First-principles data

formula, case, method, remark, result
amorphous Ga-Zn mixed oxide with a molar Ga-to-Zn ratio of 1:5, "Zn atom (bonded to 4 O; 3.49 Å from the defect) at interstitial H (charge +1; as a hydroxyl; nearest metals Zn at 2.4 Å, Zn at 2.6 Å, Zn at 3.1 Å, Ga at 3.1 Å and Zn at 3.1 Å)", HSE06 on r2SCAN geometries, such values missed their lab check; a learned potential made the glass, electric quadrupole interaction constant C_Q(⁶⁷Zn) 40.1 MHz
reaction Ni(CH2CHCH2)(Cp)* → Ni(CH2CHCH2)* + (Cp)* on Ni-terminated δ-Ni2Si(100) (axes b < a < c) precovered with 2.9 N(CH3)2 per nm², 1.05 nm² cell, rev-vdW-DF2, "this method missed its lab check on clean surfaces' barriers; the layer rearranges into a higher form than its reference, and a lower one may exist; an adsorbate's ring lies on the surface, and has nearly left its metal; the barrier may be too high, as the path starts above the reactants' lowest state", activation energy from the adsorbed reactant 1.01 eV